Computed values

ordered Ga0.75Al0.25P0.5Sb0.5 in Cmm2, orthorhombic, Sn replacing Ga (site 2 of 2), 1 in every 12 substituted; N12 (remark: doubtful: it includes the strain energy of another functional's geometry); substitution energy: 1.19 eV
N1 Pt1 Rh1 Sr2 in P4/mmm, tetragonal, O replacing N, 1 in every 6 substituted; r2SCAN; substitution energy: -2.60 eV
Cd1 Se3 Zn2 in Cc, monoclinic, (010) facet, film 12.3 angstroms in thickness; r2SCAN; VBM depth below vacuum: 5.92 eV
HgZn2S2Te in P3m1, neutral S-on-Hg antisite, 24-atom cell, from the pure elements; r2SCAN; defect formation enthalpy ΔHf: 2.34 eV